Formula & Space group & System & Method & Result \\
\hline
(100)-oriented Sc2Ru3In surface & Cmmm & 4.4 Å thick film & PBEsol & work function φ 3.91 eV \\
(100)-oriented Ag2SnTe3 surface & Cmc2_1 & 6.7 Å thick film & HISS & ionization potential (IP) 5.93 eV \\
(010)-oriented Nb3As2P surface & Imm2 & 10.2 Å thick film & HSE06 & density of states within about 0.2 eV of the Fermi energy 0.368 states/eV per atom \\
(11-20)-oriented BaSr2Ca4 surface & P3m1 & 10.0 Å thick film & HISS & work function φ 2.64 eV \\